Calculated properties

According to LAK on r2SCAN geometries, an O atom (bonded to 1 In and 3 Zn; 2.42 Å from the defect) at interstitial H (charge -1; as H on metal; nearest metals In at 1.9 Å, In at 2.0 Å, Zn at 2.2 Å, Ga at 3.2 Å and Zn at 3.3 Å) in low-density a-InGaZnO$_{4}$ (ρ = 5.53 g/cm³) (remark: such values missed their lab check; a learned potential made the glass; usually not the lowest form at this charge) has a quadrupole coupling C_Q of ¹⁷O of 3.13 MHz.